Calculated properties

At the r²SCAN level, Ba4O3 (Pm-3m) shows a formation energy of -2.3 eV per atom.
According to DD-RSH-CAM with spin-orbit coupling, rhombohedral CdGa<sub>4</sub>As<sub>4</sub>Se (R3m, No. 160) has a computed excess of the smallest direct bandgap over the fundamental bandgap at the DD-RSH-CAM level of 0.00 eV.
According to r²SCAN+U, monoclinic IrV<sub>3</sub>O<sub>9</sub> (iridium vanadium oxide) (C2/c, No. 15) has a volumetric mass density of 4.07 g/cm3 and a formation energy ΔE<sub>cp</sub> relative to the most competing phases of 17 meV/atom.
At the r²SCAN level, the (10-14) surface of ZrTaC2 (R-3m) (slab: large) shows an E<sub>ads</sub>(O) from r2SCAN of -0.045 eV.
According to r²SCAN, orthorhombic Gd<sub>2</sub>Mo<sub>3</sub>O<sub>12</sub> (gadolinium molybdenum oxide) (Pba2, No. 32) has a shear modulus of elasticity of 29 GPa and a Young's modulus (Y) of 71 GPa.
According to r²SCAN, hexagonal Hf-Co-Zn compound Hf<sub>3</sub>Co<sub>2</sub>Zn<sub>3</sub>(21-30) surface (P-62m, No. 189) has a surface energy per unit area of 1.9 J m⁻².
At the r²SCAN level, monoclinic InAl<sub>2</sub>As<sub>3</sub> (indium aluminum arsenide) (Cc, No. 9) shows a mean atomic volume of 25 A^3/atom.
According to HSE06+D3, InGa3As4 (P-43m) has a net spin moment of 0.0 μB per atom.
According to r²SCAN+rVV10, the (110) face of tetragonal Sn<sub>3</sub>Te (tin telluride) (P4/mmm, No. 123) has a work function of 4.1 eV.
According to r²SCAN+rVV10, rhombohedral MoSe<sub>7</sub>F<sub>48</sub>(10-14) surface (R-3, No. 148) has a surface energy per unit area of 0.1 J m⁻².
According to HSE, triclinic Ag<sub>16</sub>Ga<sub>8</sub>B<sub>8</sub>TeSe<sub>31</sub> (P1, No. 1) has a mean atomic volume of 22 A^3/atom.
At the HSE level, rhombohedral CdGa<sub>4</sub>As<sub>4</sub>S (R3m, No. 160) shows a computed E<sub>g</sub> (direct) of 1.33 eV.